First-principles data

When Ag2CrO4 in Fddd is calculated with DFT (r2SCAN), the mean Bader basin volume V_Bader of Ag is 17.6 Å³, the mean Bader basin volume V_Bader of Cr is 7.2 Å³ and the mean Bader basin volume V_Bader of O is 13.5 Å³.

When LiTl2PaS4 in P2/m is calculated with r2SCAN+rVV10, the mean Bader basin volume V_Bader of Li is 3.9 Å³, the mean Bader basin volume V_Bader of Tl is 28.7 Å³, the mean Bader basin volume V_Bader of Pa is 18.8 Å³ and the mean Bader basin volume V_Bader of S is 29.1 Å³.

We ran DFT (r2SCAN) on InGe2NbO8 in I-4m2 and found that its mean Bader basin volume V_Bader of In is 10.5 Å³, its mean Bader basin volume V_Bader of Ge is 8.0 Å³, its mean Bader basin volume V_Bader of Nb is 8.8 Å³ and its mean Bader basin volume V_Bader of O is 12.7 Å³.

We ran r2SCAN+rVV10 on NbWSe4 in P-6m2 and found that its mean Bader basin volume V_Bader of Nb is 13.5 Å³, its mean Bader basin volume V_Bader of W is 14.7 Å³ and its mean Bader basin volume V_Bader of Se is 25.2 Å³.

When Tl3ErSb2S6 in C2/m is calculated with r2SCAN+rVV10, the mean Bader basin volume V_Bader of Tl is 29.1 Å³, the mean Bader basin volume V_Bader of Er is 15.0 Å³, the mean Bader basin volume V_Bader of Sb is 20.0 Å³ and the mean Bader basin volume V_Bader of S is 27.1 Å³.

We ran DFT (r2SCAN) on ZnTeO4 in Pnc2 and found that its mean Bader basin volume V_Bader of Zn is 8.8 Å³, its mean Bader basin volume V_Bader of Te is 8.7 Å³ and its mean Bader basin volume V_Bader of O is 12.2 Å³.

When V8C3N2 in C2/m is calculated with DFT (r2SCAN), the mean Bader basin volume V_Bader of V is 10.3 Å³, the mean Bader basin volume V_Bader of C is 10.4 Å³ and the mean Bader basin volume V_Bader of N is 9.6 Å³.

We ran DFT (r2SCAN) on RuIrGaAl in Pmmm and found that its mean Bader basin volume V_Bader of Ru is 18.2 Å³, its mean Bader basin volume V_Bader of Ir is 20.8 Å³, its mean Bader basin volume V_Bader of Ga is 10.1 Å³ and its mean Bader basin volume V_Bader of Al is 4.5 Å³.

When C12H4Cl4O2 in P-1 is calculated with r2SCAN+rVV10, the mean Bader basin volume V_Bader of C is 9.3 Å³, the mean Bader basin volume V_Bader of H is 5.3 Å³, the mean Bader basin volume V_Bader of O is 17.2 Å³ and the mean Bader basin volume V_Bader of Cl is 29.3 Å³.

When Sr3B2N4 in P212121 is calculated with DFT (r2SCAN), the mean Bader basin volume V_Bader of Sr is 17.9 Å³, the mean Bader basin volume V_Bader of B is 3.4 Å³ and the mean Bader basin volume V_Bader of N is 21.5 Å³.

We ran DFT (r2SCAN) on Ra(XeF2)5(AsF6)2 in Fmmm and found that its mean Bader basin volume V_Bader of Ra is 26.1 Å³, its mean Bader basin volume V_Bader of As is 5.0 Å³, its mean Bader basin volume V_Bader of Xe is 34.4 Å³ and its mean Bader basin volume V_Bader of F is 15.7 Å³.

We ran DFT (r2SCAN) on Sc3Ag2Al4 in C2/m and found that its mean Bader basin volume V_Bader of Sc is 12.2 Å³, its mean Bader basin volume V_Bader of Ag is 28.0 Å³ and its mean Bader basin volume V_Bader of Al is 18.9 Å³.